WVSeTe₃ in P3m1 by rev-vdW-DF2 -> formation energy per atom -0.27 eV per atom
CdIn2GeO6 in P-6m2 by r2SCAN+rVV10 -> average volume per atom 12.9 Å^3/atom
MgCd in P3m1, +4.5% biaxial strain in the (0001) plane by PBE -> unit-cell parameter a 3.370 angstrom, lattice parameter c 14.32 angstrom, theoretical density 4.837 g cm⁻³, average nearest-neighbour interatomic distance 3.054 angstrom, shortest bond length from Mg to its first coordination sphere 3.052 angstrom, longest Mg bond length in the first coordination shell 3.370 angstrom
KO3Br in R3m, +3% shear strain between [0001] and [11-20] by PBEsol -> electron band mass 0.71 m_0